compound & symmetry & method & ε∞ & lowest zone-center optical phonon frequency [cm^-1] & highest zone-centre vibrational frequency including the LO shift [cm^-1] \\
\hline
BAsO3 & Cc & r2SCAN & 2.87 & 59 & 1455 \\